{"formula": "surface reaction CH₃OH(ad) → CH₃O(ad) + H(ad) on ethylbenzene-modified Mo(110) (1.7 molecules nm⁻²)", "case": "1.75 nm² cell, PhEt: ethylbenzene", "xc": "harmonic transition-state theory on r2SCAN+rVV10//rev-vdW-DF2", "remark": "the same calculation in rev-vdW-DF2 missed its lab check on clean surfaces' barriers; the search may have missed a lower arrangement of the layer; any barrier to entering the layer is left out", "decadic logarithm of the reactive sticking coefficient at 300 °C in the absence of blocking by the layer": 0.0}
{"formula": "reaction O2* → 2 O* on Ru(0001) precovered with 2.0 tmm per nm²", "case": "1.02 nm² cell, tmm: trimethylenemethane", "xc": "harmonic transition-state theory on rev-vdW-DF2", "remark": "this method missed its lab check on clean surfaces' barriers; any barrier to entering the layer is left out; no saddle, as the path falls straight to the products", "decadic logarithm of the reactive sticking coefficient at 300 °C in the absence of blocking by the layer": 0.0}
{"formula": "reaction Rh(cod)(Cp)* → Rh(cyclo[CH2CH2CHCHCH2CHCHCH])(Cp)* + H* on Rh(111) precovered with 10.2 H per nm²", "case": "1.57 nm² cell, cod: 1,5-cyclooctadiene", "xc": "harmonic transition-state theory on optB88-vdW//rev-vdW-DF2", "remark": "the same calculation in rev-vdW-DF2 missed its lab check on clean surfaces' barriers; any barrier to entering the layer is left out; may be too fast, as any rise to the separated fragments isn't counted", "decadic logarithm of the reactive sticking coefficient at 300 °C in the absence of blocking by the layer": 0.0}
{"formula": "reaction AlH3(N(CH3)3)* → AlH2(N(CH3)3)* + H* on Ir(111) precovered with 11.6 F per nm²", "case": "1.03 nm² cell", "xc": "harmonic transition-state theory on RPBE//rev-vdW-DF2", "remark": "the saddle has no imaginary mode on a rigid slab; may be too fast, as any rise to the separated fragments isn't counted", "decadic logarithm of the reactive sticking coefficient at 300 °C in the absence of blocking by the layer": 0.0}
{"formula": "the reaction Cu(hfac)2* → Cu(CF3C(O)CC(CF3)O)(hfac)* + H* on Al-terminated θ-CuAl2(001) precovered with 21.9 Cu per nm²", "case": "1.83 nm² cell, hfac: hexafluoroacetylacetonate", "xc": "harmonic transition-state theory on RPBE//rev-vdW-DF2", "remark": "the surface itself rearranges; counts from the reactant's rearranged layer; the layer is metastable; may be too fast, as any rise to the separated fragments isn't counted", "log10 of the reaction probability per incident gas molecule at 300 °C": -16.8}